Relaxed structures from a DFT study of these cases:
- an O vacancy with added H near the interface of HfO2/SiO2 on Si(001) (model 2)
- an O vacancy near the interface of HfO2/SiO2 on Si(001) (model 2)

They can include metastable forms and reference structures, such as a clean host or a free molecule. Learned potentials proposed many of the starting structures, and made any amorphous part.

A periodic cell (H5Hf33O129Si122, charge -1), relaxed in r2SCAN:
289
Lattice="10.8885 0 0 0 10.8885 0 -0.2638 -0.329 39.0348" pbc="T T T"
O 7.962 7.979 0.188
O 2.679 2.569 0.348
O 2.756 8.058 0.256
Si 9.033 9.171 0.55
Si 7.366 1.623 0.636
Si 1.662 6.886 0.595
Si 1.587 1.416 0.727
Si 8.986 3.431 0.715
Si 6.847 6.874 0.665
Si 3.86 9.181 0.736
Si 3.753 3.711 0.796
Si 10.788 8.018 1.73
Si 5.475 2.521 1.848
Si 8.038 5.231 1.898
Si 10.784 2.522 1.953
Si 2.684 10.721 2.031
Si 8.105 10.751 2.038
Si 2.628 5.306 2.071
Si 5.382 8.024 2.077
Si 9.475 6.629 3.191
Si 4.106 1.198 3.305
Si 1.218 3.932 3.341
Si 6.709 3.91 3.317
Si 1.234 9.331 3.258
Si 9.533 1.138 3.387
Si 4.037 6.621 3.402
Si 6.714 9.424 3.397
Si 2.678 2.566 4.631
Si 8.131 7.991 4.625
Si 8.111 2.546 4.659
Si 5.381 5.242 4.727
Si 10.773 5.305 4.675
Si 2.619 8.002 4.661
Si -0.03 10.667 4.726
Si 5.362 10.748 4.759
Si 1.345 1.182 6.018
Si 9.444 3.918 6.037
Si 1.28 6.638 6.031
Si 6.769 6.632 6.019
Si 6.757 1.214 6.064
Si 4.004 3.9 6.066
Si 9.465 9.323 6.056
Si 3.979 9.355 6.052
Si -0.043 2.545 7.359
Si 5.394 2.561 7.426
Si 2.642 5.284 7.397
Si 8.097 5.274 7.408
Si 5.379 7.984 7.371
Si 10.83 7.977 7.42
Si 2.655 10.723 7.427
Si 8.102 10.71 7.398
Si 9.481 1.189 8.734
Si 1.294 3.907 8.747
Si 6.736 9.337 8.747
Si 4.038 1.185 8.768
Si 6.752 3.928 8.796
Si 4.018 6.64 8.758
Si 9.463 6.618 8.771
Si 1.29 9.353 8.781
Si 2.678 2.564 10.098
Si 8.154 2.554 10.124
Si 10.807 5.24 10.118
Si 5.375 5.294 10.136
Si 2.679 8.012 10.14
Si 8.107 7.989 10.118
Si 5.386 10.694 10.111
Si 10.783 10.693 10.119
Si 6.793 1.145 11.427
Si 1.289 1.182 11.393
Si 1.273 6.625 11.434
Si 4.041 3.906 11.487
Si 6.749 6.654 11.494
Si 9.425 9.344 11.528
Si 4.047 9.372 11.53
Si 9.493 3.901 11.552
Si 0.02 2.487 12.848
Si 5.463 2.496 12.767
Si 2.639 5.297 12.787
Si -0.082 7.951 12.835
Si 2.62 10.776 12.794
Si 8.067 5.271 12.871
Si 5.47 8.057 12.901
Si 8.047 10.703 12.909
Si 4.015 1.248 14.123
Si 4.045 6.652 14.104
Si 1.289 9.367 14.13
Si 9.494 1.147 14.195
Si 6.742 3.834 14.223
Si 1.395 3.867 14.202
Si 9.391 6.658 14.242
Si 6.711 9.433 14.446
Si 4.972 4.897 15.321
Si 10.571 4.957 15.333
Si 3.365 3.138 15.399
Si 2.882 8.216 15.393
Si 8.377 2.703 15.548
Si 10.612 10.441 15.507
Si 4.946 10.594 15.642
Si 8.327 8.223 15.715
O 9.464 3.88 15.843
O 9.537 9.304 16.011
O 3.903 9.362 15.988
O 2.183 7.426 16.622
H 0.35 0.158 16.713
H 5.273 5.226 16.743
O 0.412 5.418 16.689
O 5.096 0.579 17.028
O 8.007 2.066 16.992
O 3.594 2.762 17
O 7.778 7.629 17.137
Si 1.178 6.54 17.501
Si 4.599 1.869 17.909
O 0.054 7.535 18.09
Si 7.435 8.805 18.377
Si 7.494 1.897 18.534
O 5.963 2.56 18.493
O 2.018 5.67 18.586
H 7.34 0.49 18.874
O 3.612 7.599 19.136
O 3.619 1.531 19.177
Si 10.332 7.88 19.536
O 6.235 8.124 19.477
O 8.729 8.275 19.512
O 4.365 10.026 19.482
O 8.618 2.501 19.562
Si 2.966 6.243 19.745
Si 4.732 8.507 19.894
O 4.155 5.273 20.202
Si 3.676 0.357 20.254
O 0.501 8.794 20.303
O 10.094 6.511 20.408
O 10.652 3.786 20.707
O 6.774 5.677 20.727
O 10.672 1.119 20.838
Si 9.695 2.475 20.802
O 2.221 -0.105 20.895
O 1.976 6.583 21.001
Si 5.375 5.107 21.252
Hf 8.21 6.869 21.323
O 4.223 8.374 21.459
O 4.515 0.76 21.562
O 5.437 3.55 21.659
Hf 1.928 8.549 21.713
Si 0.959 0.573 21.814
O 6.944 10.534 21.774
Hf 0.177 5.358 21.865
O 8.864 2.408 22.208
O 9.09 8.754 22.245
O 6.786 7.98 22.535
Si 5.642 0.266 22.563
O 9.121 5.697 22.567
Si 7.65 9.373 22.681
O 0.663 10.079 22.666
O 1.507 1.714 22.786
O 5.05 5.759 22.772
O 0.553 7.411 23.003
O 2.038 5.04 23.188
O -0.14 3.99 23.306
O 6.038 1.531 23.517
O 2.894 8.222 23.533
Hf 5.337 3.595 23.602
Hf 4.903 7.747 23.574
O 5.317 10.009 23.697
Hf 9.042 3.268 23.962
Hf 10.342 8.874 23.993
Hf 1.546 3.22 24.108
O 7.984 9.983 24.156
O 3.641 2.805 24.307
O 7.156 3.981 24.275
Hf 1.957 6.591 24.492
O 8.962 7.72 24.978
O 10.706 2.38 25.202
O 3.815 6.567 25.173
O 6.136 7.526 25.244
Hf 6.617 0.388 25.267
O 8.211 1.847 25.319
O 0.019 10.26 25.408
O 0.704 5.271 25.482
O 0.645 7.855 25.641
O 5.178 4.377 25.855
O 9.074 4.487 25.915
O 1.986 3.266 26.134
Hf 9.965 6.342 26.133
O 5.789 1.948 26.226
Hf 9.776 0.819 26.306
Hf 3.882 2.741 26.401
Hf 7.127 3.601 26.401
Hf 7.521 8.558 26.377
O 5.65 10.032 26.462
O 8.173 10.488 26.589
Hf 5.156 6.317 26.737
Hf 0.193 3.709 27.034
Hf 1.168 9.401 27.123
O 3.071 8.795 27.235
O 3.306 0.971 27.276
O 6.811 5.233 27.534
O 8.961 7.566 27.477
O 9.719 2.315 27.699
O 6.291 7.775 27.807
O 0.06 0.043 27.89
O 10.641 5.53 27.909
Hf 4.46 10.139 28.146
O 3.819 6.219 28.245
O 7.245 2.81 28.316
O 3.837 3.513 28.31
O 0.736 8.008 28.482
O 1.09 2.745 28.553
O 6.449 10.135 29.079
Hf 2.877 1.898 29.172
O 2.333 10.04 29.235
Hf 9.918 7.117 29.291
Hf 2.708 7.733 29.275
O 4.593 0.857 29.449
Hf 10.506 1.374 29.447
Hf 7.146 4.503 29.52
Hf 6.592 1.28 29.568
O 4.46 8.608 29.639
O 8.605 0.769 29.659
O 8.826 5.475 29.792
Hf 6.414 8.139 29.829
Hf 4.116 4.798 29.986
O 5.91 6.048 29.991
O 8.551 8.445 30.066
O 5.626 3.215 30.253
O 1.495 1.254 30.496
O 2.705 6.048 30.53
O 2.885 3.291 30.814
O 10.497 10.473 30.809
O 10.479 2.843 31.045
O -0.167 6.418 31.002
O 1.798 8.222 31.106
Hf 1.632 10.191 31.192
Hf 8.516 10.303 31.235
O 7.83 3.789 31.368
O 6.967 1.107 31.511
Hf 9.677 4.707 31.576
O 6.772 9.162 31.665
Hf 1.375 2.729 32.022
O 4.94 4.765 32.141
O 3.379 10.37 32.079
Hf 6.112 2.884 32.302
Hf 1.534 6.519 32.258
O 0.78 4.577 32.508
O 5.31 7.458 32.659
O 1.132 0.747 32.916
O 4.631 1.653 32.869
Si 6.169 8.753 33.124
Si 4.717 6.017 33.179
O 8.85 10.342 33.217
Si 4.189 0.163 33.281
O 8.994 5.371 33.294
O 3.146 6.213 33.396
O 0.554 7.592 33.602
O 5.344 10.001 33.745
O 6.555 3.323 34.172
O 7.388 8.431 34.159
Si 1.676 0.929 34.429
O 1.595 2.624 34.396
O 5.602 5.765 34.503
O 3.162 0.352 34.57
Si 8.538 9.534 34.584
Si 9.235 5.141 34.861
O 10.186 3.812 35.023
Si 0.02 7.642 35.104
Si 6.391 4.538 35.198
O 9.898 8.906 35.232
Si 0.803 3.57 35.534
O 10.021 6.362 35.543
O 0.756 0.401 35.639
O 7.869 4.969 35.697
O 1.63 4.909 35.764
O 7.897 10.401 35.819
O 1.318 7.551 36.116
O 5.483 4.245 36.506
Si 1.932 6.176 36.743
O 0.742 2.667 36.877
O 3.551 6.191 36.927
Si 0.239 1.127 37.002
O 9.527 1.08 37.106
Si 8.353 -0.026 37.292
Si 4.685 5.189 37.54
O 7.125 0.669 38.119
O 1.16 5.878 38.157
O 8.996 9.638 38.169
O 0.867 0.446 38.321
H 9.099 3.488 38.365
O 5.764 6.062 38.377
O 3.928 4.13 38.475
H 4.226 9.442 38.562

A periodic cell (H5Hf33O129Si122, charge +1), relaxed in r2SCAN:
289
Lattice="10.8885 0 0 0 10.8885 0 -0.2638 -0.329 39.0348" pbc="T T T"
O 7.946 7.993 0.179
O 2.737 8.073 0.233
O 2.656 2.582 0.336
Si 9.017 9.183 0.537
Si 7.346 1.635 0.616
Si 1.648 6.897 0.569
Si 1.565 1.431 0.722
Si 8.965 3.446 0.699
Si 6.834 6.887 0.659
Si 3.839 9.196 0.715
Si 3.739 3.718 0.774
Si 10.772 8.028 1.71
Si 5.456 2.53 1.833
Si 10.761 2.54 1.941
Si 8.021 5.244 1.889
Si 2.614 5.32 2.046
Si 2.665 10.733 2.019
Si 8.086 10.767 2.021
Si 5.361 8.04 2.06
Si 9.457 6.646 3.177
Si 1.211 9.344 3.241
Si 4.085 1.212 3.291
Si 6.686 3.925 3.302
Si 1.2 3.951 3.321
Si 9.509 1.157 3.373
Si 4.015 6.638 3.384
Si 6.691 9.442 3.378
Si 2.655 2.583 4.612
Si 8.087 2.563 4.644
Si 2.595 8.018 4.644
Si 8.107 8.01 4.605
Si 5.357 5.26 4.71
Si 10.755 5.323 4.658
Si 10.834 10.683 4.708
Si 5.341 10.764 4.743
Si 1.319 1.202 5.999
Si 6.732 1.233 6.048
Si 3.978 3.919 6.049
Si 9.42 3.938 6.019
Si 1.256 6.656 6.017
Si 6.743 6.653 5.999
Si 9.438 9.344 6.039
Si 3.953 9.373 6.034
Si 10.82 2.566 7.34
Si 5.367 2.58 7.408
Si 2.618 5.303 7.383
Si 8.072 5.297 7.386
Si 5.351 8.001 7.354
Si 10.8 7.995 7.4
Si 2.628 10.741 7.407
Si 8.075 10.732 7.383
Si 4.008 1.205 8.748
Si 9.454 1.214 8.716
Si 1.265 3.929 8.731
Si 3.99 6.66 8.747
Si 6.704 9.359 8.729
Si 6.724 3.953 8.771
Si 9.431 6.642 8.755
Si 1.261 9.369 8.758
Si 2.649 2.585 10.078
Si 8.128 2.591 10.1
Si 5.35 5.311 10.121
Si 10.781 5.27 10.101
Si 2.642 8.031 10.126
Si 8.07 8.013 10.102
Si 5.349 10.712 10.093
Si 10.755 10.71 10.093
Si 1.262 1.195 11.365
Si 6.758 1.181 11.386
Si 1.239 6.648 11.434
Si 4.009 3.93 11.47
Si 9.464 3.941 11.534
Si 6.713 6.679 11.484
Si 4.003 9.393 11.515
Si 9.397 9.366 11.503
Si 5.43 2.514 12.741
Si 2.577 -0.096 12.785
Si -0.002 2.514 12.802
Si 2.611 5.315 12.782
Si 10.77 7.984 12.833
Si 8.053 5.325 12.87
Si 5.4 8.056 12.887
Si 8.016 10.745 12.856
Si 9.477 1.172 14.145
Si 3.978 1.272 14.105
Si 3.98 6.672 14.14
Si 1.246 9.392 14.138
Si 1.368 3.864 14.176
Si 6.695 3.882 14.179
Si 9.379 6.701 14.281
Si 6.659 9.476 14.359
Si 4.936 4.914 15.329
Si 10.579 4.974 15.325
Si 8.372 2.774 15.426
Si 3.347 3.144 15.401
Si 2.803 8.233 15.437
Si 10.586 10.505 15.502
Si 4.894 10.591 15.59
Si 8.281 8.352 15.656
O 9.434 3.926 15.863
O 3.862 9.374 15.997
O 9.458 9.427 16.07
H 0.32 0.243 16.7
O 0.508 5.35 16.661
O 2.063 7.533 16.71
H 5.266 5.211 16.756
O 5.129 0.521 17.028
O 7.984 2.136 16.95
O 3.656 2.738 17.006
O 7.597 7.936 17.116
Si 1.195 6.469 17.545
Si 4.556 1.764 17.905
O -0.018 7.248 18.265
H 7.355 10.178 18.312
Si 7.546 2.224 18.448
O 2.147 5.607 18.548
Si 7.496 8.723 18.537
O 5.978 2.352 18.624
O 3.637 7.6 19.138
O 3.595 1.503 19.19
O 6.233 8.212 19.446
O 8.826 8.462 19.424
O 4.371 10.038 19.48
O 8.603 2.22 19.595
Si 3.026 6.221 19.741
Si 10.308 7.816 19.656
Si 4.713 8.526 19.916
O 4.271 5.337 20.227
Si 3.661 0.338 20.289
O 0.528 8.732 20.323
O 10.497 3.863 20.583
O 9.94 6.548 20.657
O 2.216 -0.141 20.909
Si 9.704 2.49 20.91
O 6.872 5.7 20.887
O 10.716 1.185 20.995
O 1.98 6.515 20.969
Si 5.421 5.155 21.355
O 4.246 8.374 21.474
O 4.532 0.733 21.575
O 5.448 3.589 21.712
O 6.936 10.442 21.682
Hf 1.924 8.497 21.758
Si 1.019 0.546 21.909
Hf 0.292 5.273 21.918
Hf 8.283 6.673 21.85
O 8.76 2.502 22.215
O 9.118 8.639 22.223
Si 5.691 0.222 22.538
Si 7.726 9.379 22.648
O 6.838 7.978 22.688
O 0.664 10.026 22.681
O 5.08 5.823 22.837
O 1.691 1.577 22.902
O 0.041 3.653 23.044
O 9.273 5.443 22.969
O 0.564 7.37 23.015
O 2.06 5.033 23.196
O 6.147 1.492 23.446
O 2.907 8.215 23.561
Hf 5.417 3.47 23.661
Hf 4.923 7.745 23.677
O 5.413 10.002 23.718
Hf 9.165 3.378 23.987
O 8.206 10.14 23.993
Hf 1.657 3.179 24.14
Hf 10.355 8.911 24.083
O 3.693 2.726 24.33
O 7.214 3.994 24.272
Hf 1.956 6.593 24.536
O 8.939 7.778 25.012
Hf 6.736 0.377 25.23
O -0.09 2.436 25.237
O 3.82 6.569 25.212
O 8.294 1.88 25.288
O 6.157 7.51 25.331
O 0.614 5.25 25.356
O 0.111 10.298 25.434
O 0.648 7.86 25.656
O 5.211 4.34 25.858
O 9.093 4.495 25.942
O 5.842 1.937 26.103
Hf 9.953 6.364 26.146
O 2.086 3.404 26.15
Hf 9.83 0.854 26.309
Hf 7.171 3.595 26.403
Hf 3.918 2.664 26.452
Hf 7.454 8.551 26.544
O 5.749 10.025 26.463
O 8.249 10.463 26.515
Hf 5.16 6.25 26.783
Hf 0.256 3.735 27.052
O 3.306 0.873 27.192
Hf 1.244 9.475 27.2
O 3.108 8.706 27.303
O 6.85 5.226 27.535
O 8.932 7.533 27.526
O 9.744 2.357 27.697
O 0.055 0.068 27.906
O -0.145 5.58 27.878
O 6.192 7.751 27.905
O 3.805 6.083 28.248
Hf 4.532 10.041 28.161
O 7.235 2.776 28.294
O 3.871 3.357 28.351
O 1.141 2.693 28.523
O 0.749 8.072 28.519
O 6.471 10.044 29.111
Hf 2.834 1.694 29.168
O 2.359 10.236 29.178
Hf 9.919 7.131 29.328
Hf 2.722 7.591 29.253
O 4.65 0.811 29.366
Hf 10.48 1.386 29.463
Hf 7.172 4.469 29.533
O 8.61 0.711 29.6
Hf 6.618 1.248 29.565
O 8.882 5.428 29.746
O 4.404 8.555 29.695
Hf 4.104 4.637 30.017
O 5.898 5.96 29.999
Hf 6.349 8.055 29.984
O 8.495 8.358 30.134
O 5.677 3.14 30.272
O 1.418 1.231 30.526
O 2.688 5.938 30.512
O 2.91 3.143 30.834
O 10.484 10.411 30.786
O 10.463 2.843 31.046
O -0.16 6.442 31.018
O 1.862 8.201 31.052
Hf 1.613 10.17 31.193
Hf 8.507 10.28 31.241
O 7.853 3.8 31.378
O 7.05 1.089 31.498
Hf 9.698 4.718 31.582
O 6.731 9.234 31.69
Hf 1.358 2.695 32.039
O 3.37 10.416 32.04
O 4.93 4.673 32.143
Hf 6.165 2.833 32.333
Hf 1.564 6.52 32.253
O 0.812 4.575 32.483
O 5.461 7.36 32.496
O 1.1 0.699 32.917
O 4.766 1.549 32.939
Si 4.773 5.98 33.121
Si 6.179 8.7 33.128
O 8.854 10.324 33.208
Si 4.185 0.099 33.302
O 9.007 5.398 33.282
O 3.22 6.282 33.332
O 0.595 7.617 33.579
O 5.231 9.829 33.78
O 7.408 8.407 34.147
O 6.61 3.34 34.174
Si 1.649 0.897 34.43
O 1.579 2.598 34.37
O 5.643 5.779 34.456
O 3.135 0.321 34.558
Si 8.549 9.523 34.583
Si 9.254 5.158 34.85
O 10.195 3.819 34.988
Si 0.052 7.655 35.086
Si 6.422 4.561 35.192
O 9.917 8.907 35.215
Si 0.805 3.567 35.516
O 10.062 6.368 35.517
O 0.734 0.389 35.643
O 1.645 4.903 35.735
O 7.892 5.006 35.695
O 7.892 10.39 35.803
O 1.35 7.554 36.09
O 5.494 4.269 36.478
Si 1.941 6.172 36.724
O 0.733 2.666 36.855
O 3.558 6.189 36.909
Si 0.215 1.132 36.998
O 9.503 1.094 37.085
Si 8.335 -0.019 37.279
Si 4.688 5.19 37.529
O 7.104 0.676 38.1
O 1.156 5.881 38.131
O 8.983 9.65 38.157
O 0.835 0.456 38.321
H 9.082 3.508 38.351
O 3.93 4.116 38.445
O 5.758 6.061 38.372
H 4.206 9.464 38.545

A periodic cell (H5Hf33O129Si122, charge +3), relaxed in r2SCAN:
289
Lattice="10.8885 0 0 0 10.8885 0 -0.2638 -0.329 39.0348" pbc="T T T"
O 7.904 7.912 0.229
O 2.69 8.001 0.292
O 2.629 2.508 0.38
Si 8.975 9.109 0.53
Si 7.323 1.555 0.609
Si 1.601 6.819 0.562
Si 1.539 1.339 0.687
Si 8.937 3.372 0.706
Si 6.792 6.799 0.676
Si 3.808 9.115 0.729
Si 3.719 3.649 0.755
Si 10.723 7.941 1.756
Si 5.422 2.433 1.864
Si 7.982 5.15 1.929
Si 10.723 2.44 1.952
Si 2.619 10.644 2.04
Si 2.569 5.234 2.061
Si 5.313 7.948 2.1
Si 8.034 10.68 2.052
Si 9.41 6.548 3.207
Si 4.036 1.117 3.306
Si 1.164 3.847 3.325
Si 6.64 3.829 3.33
Si 1.163 9.257 3.264
Si 9.462 1.063 3.39
Si 3.96 6.542 3.407
Si 6.651 9.34 3.402
Si 2.6 2.474 4.661
Si 8.032 2.457 4.691
Si 10.706 5.208 4.696
Si 2.535 7.919 4.692
Si 8.052 7.893 4.666
Si 5.296 5.149 4.752
Si 10.771 10.576 4.752
Si 5.286 10.66 4.783
Si 1.254 1.089 6.04
Si 6.676 6.533 6.048
Si 6.673 1.123 6.088
Si 3.92 3.809 6.091
Si 9.366 3.824 6.057
Si 1.195 6.545 6.054
Si 9.38 9.231 6.085
Si 3.897 9.267 6.072
Si 10.749 2.44 7.405
Si 2.549 5.184 7.442
Si 8.004 5.164 7.45
Si 5.279 7.881 7.416
Si 8.003 10.608 7.445
Si 5.298 2.46 7.471
Si 10.732 7.87 7.467
Si 2.556 10.621 7.467
Si 3.935 1.082 8.803
Si 9.38 1.081 8.777
Si 1.192 3.808 8.781
Si 6.658 3.814 8.841
Si 3.915 6.538 8.806
Si 9.357 6.507 8.812
Si 1.192 9.244 8.821
Si 6.628 9.234 8.786
Si 2.566 2.458 10.145
Si 8.045 2.425 10.195
Si 10.699 5.125 10.177
Si 5.274 5.183 10.191
Si 2.559 7.896 10.209
Si 7.987 7.874 10.169
Si 5.263 10.578 10.169
Si 10.669 10.57 10.18
Si 1.175 1.071 11.427
Si 6.681 1 11.488
Si 3.923 3.8 11.529
Si 1.142 6.513 11.504
Si 9.386 3.779 11.609
Si 6.63 6.552 11.554
Si 9.303 9.207 11.585
Si 3.913 9.265 11.595
Si 5.339 2.37 12.803
Si 10.793 2.338 12.915
Si 2.513 5.184 12.854
Si 7.968 5.175 12.93
Si 10.664 7.821 12.94
Si 2.46 10.66 12.872
Si 5.321 7.933 12.981
Si 7.907 10.522 12.996
Si 9.377 0.953 14.237
Si 3.888 1.127 14.154
Si 1.289 3.723 14.249
Si 6.613 3.742 14.218
Si 3.883 6.561 14.19
Si 1.104 9.271 14.227
Si 9.276 6.506 14.381
Si 6.558 9.25 14.569
Si 3.286 3.035 15.423
Si 4.869 4.81 15.357
Si 10.477 4.775 15.437
Si 8.252 2.575 15.472
Si 2.703 8.138 15.492
Si 10.391 10.256 15.681
Si 4.789 10.496 15.719
O 9.367 3.675 15.897
Si 8.144 7.996 15.935
O 3.728 9.288 16.098
O 9.284 9.144 16.25
O 1.885 7.372 16.659
H 5.191 5.102 16.782
O 0.326 5.195 16.8
H 0.125 -0.012 16.875
H 7.137 1.268 17.011
O 7.843 1.934 16.966
O 3.597 2.685 16.998
O 5.094 0.529 17.056
O 7.567 7.312 17.37
Si 1.049 6.365 17.591
Si 4.575 1.832 17.974
O 10.753 7.215 18.286
O 5.941 2.407 18.608
O 2.075 5.586 18.579
Si 7.461 3.196 18.706
Si 7.298 7.491 18.976
O 3.416 7.746 19.022
O 3.519 1.66 19.216
O 5.987 8.366 19.194
O 4.22 10.191 19.363
O 8.631 8.208 19.567
O 8.548 2.342 19.651
Si 2.972 6.33 19.683
Si 10.256 7.812 19.692
Si 4.513 8.679 19.77
O 4.354 5.566 20.044
Si 3.602 0.47 20.273
O 6.983 6.289 20.273
O 0.446 8.801 20.282
O 10.559 3.921 20.616
O 9.988 6.569 20.734
O 2.189 -0.052 20.914
Si 9.657 2.566 20.856
O 10.699 1.266 21
Si 5.615 5.467 21.038
O 1.993 6.595 20.952
O 4.163 8.516 21.344
O 5.907 3.946 21.441
O 4.559 0.828 21.512
O 7.023 10.608 21.608
Hf 1.903 8.61 21.731
Si 0.999 0.657 21.905
Hf 0.347 5.316 21.901
Hf 8.37 6.856 21.937
O 8.818 2.609 22.249
O 9.205 8.728 22.204
Si 5.755 0.35 22.447
O 5.413 6.122 22.529
O 6.905 8.196 22.608
Si 7.833 9.568 22.57
O 0.666 10.124 22.672
O 1.729 1.668 22.885
O 9.276 5.536 22.984
O 0.614 7.472 23.008
O 0.1 3.777 23.094
O 2.141 5.135 23.147
O 6.204 1.641 23.337
Hf 5.567 3.606 23.409
O 2.963 8.337 23.497
Hf 4.998 7.926 23.61
O 5.472 10.144 23.642
O 8.322 10.307 23.914
Hf 9.226 3.463 23.988
Hf 1.751 3.278 24.1
Hf 10.436 9.023 24.111
O 3.833 2.967 24.183
O 7.24 4.099 24.233
Hf 2.029 6.695 24.486
O 8.987 7.873 24.963
O 3.941 6.64 25.052
Hf 6.804 0.483 25.175
O -0.031 2.519 25.228
O 6.221 7.633 25.246
O 8.34 1.989 25.274
O 0.719 5.354 25.352
O 0.199 10.407 25.435
O 0.708 7.959 25.622
O 5.282 4.436 25.85
O 9.142 4.603 25.905
O 5.91 2.002 26.082
O 2.16 3.443 26.092
Hf 10.021 6.454 26.116
Hf 9.891 0.958 26.29
Hf 4.017 2.777 26.368
Hf 7.213 3.688 26.376
O 5.815 10.113 26.386
O 8.308 10.549 26.443
Hf 7.516 8.644 26.494
Hf 5.216 6.343 26.717
Hf 0.324 3.818 27.014
O 3.386 0.966 27.132
O 3.177 8.776 27.235
Hf 1.313 9.575 27.194
O 6.907 5.329 27.505
O 8.995 7.625 27.483
O 9.795 2.458 27.676
O -0.1 5.662 27.848
O 6.237 7.84 27.833
O 0.099 0.162 27.89
Hf 4.592 10.125 28.087
O 3.859 6.168 28.179
O 7.28 2.865 28.258
O 3.94 3.437 28.28
O 1.197 2.792 28.483
O 0.807 8.143 28.483
O 6.533 10.126 29.037
Hf 2.897 1.785 29.087
O 2.399 10.283 29.102
Hf 2.783 7.674 29.211
O 4.693 0.871 29.332
Hf 9.977 7.201 29.293
Hf 10.524 1.476 29.433
Hf 6.661 1.324 29.521
Hf 7.221 4.553 29.498
O 8.655 0.794 29.579
O 4.463 8.645 29.639
O 8.931 5.502 29.72
Hf 6.408 8.136 29.906
Hf 4.156 4.717 29.962
O 5.946 6.051 29.962
O 8.553 8.446 30.081
O 5.717 3.217 30.229
O 1.486 1.304 30.46
O 2.748 6.021 30.468
O 2.957 3.231 30.769
O 10.527 10.493 30.766
O 10.52 2.915 31.015
O -0.128 6.512 31.002
O 1.902 8.271 31.017
Hf 1.66 10.244 31.13
Hf 8.551 10.343 31.203
O 7.894 3.86 31.34
O 7.066 1.144 31.462
Hf 9.737 4.779 31.557
O 6.773 9.264 31.645
Hf 1.422 2.764 31.985
O 3.409 10.47 31.999
O 4.973 4.741 32.108
Hf 1.605 6.583 32.209
Hf 6.191 2.893 32.284
O 0.859 4.632 32.453
O 5.445 7.423 32.514
O 1.141 0.757 32.857
O 4.763 1.634 32.899
Si 4.785 6.027 33.107
Si 6.199 8.756 33.085
O 8.887 10.356 33.187
Si 4.218 0.168 33.257
O 9.036 5.42 33.275
O 3.228 6.296 33.327
O 0.631 7.625 33.584
O 5.292 9.924 33.734
O 6.638 3.372 34.142
O 7.424 8.433 34.107
Si 1.671 0.923 34.375
O 1.584 2.619 34.361
O 3.159 0.359 34.52
O 5.632 5.802 34.46
Si 8.573 9.531 34.54
Si 9.257 5.172 34.84
O 10.181 3.82 35.003
Si 0.063 7.657 35.074
Si 6.428 4.582 35.161
O 9.927 8.911 35.206
Si 0.794 3.554 35.503
O 10.078 6.371 35.521
O 0.742 0.39 35.584
O 1.643 4.882 35.745
O 7.89 5.034 35.69
O 7.907 10.373 35.789
O 1.346 7.548 36.117
O 5.496 4.253 36.454
Si 1.916 6.152 36.717
O 0.723 2.642 36.849
Si 0.23 1.098 36.95
O 3.527 6.15 36.971
O 9.522 1.032 37.126
Si 8.343 -0.072 37.262
Si 4.666 5.126 37.509
O 7.106 0.606 38.109
O 1.113 5.837 38.129
O 8.947 9.58 38.171
O 0.862 0.399 38.274
H 9.053 3.452 38.365
O 3.934 4.019 38.433
O 5.72 5.978 38.408
H 4.179 9.373 38.559
